Simulation summary

rev-vdW-DF2 run on monoclinic MoSSe [Cm, no. 8] finished: reciprocal of the direction-averaged inverse hole effective mass = 0.896 m0
r²SCAN run on (110) Ge surface, 6.1 Å film, hydrogen-capped finished: VBM depth below vacuum = 4.69 eV
r²SCAN run on HfZrN [Cmmm], (100) surface, 7.5 Å film finished: specific surface energy = 2.25 J/m2
PET-MAD-S 1.6 (machine-learned potential) run on TaWSi4 [C2/m], (100) surface, 16.0 Å film finished: specific surface energy = 2.04 J/m2